Calculated properties

Compound & Case & Method & Rh-Cl distance (bond that the reaction breaks) [Å] & Rh-Cl Mayer bond order (bond that the reaction breaks) & Rh-Si distance (bond that the reaction forms) [Å] & Rh-Si Mayer bond order (bond that the reaction forms) & Si-Cl distance (bond that the reaction forms) [Å] & Si-Cl Mayer bond order (bond that the reaction forms) \\
\hline
reactant complex (RC) for the insertion reaction RhCl(CO)2 + SiHCl → Rh(SiHCl2)(CO)2 in the gas phase & singlet & ωB97X-D3(BJ) & 2.37 & 0.44 & 2.79 & 0.27 & 2.24 & 0.80 \\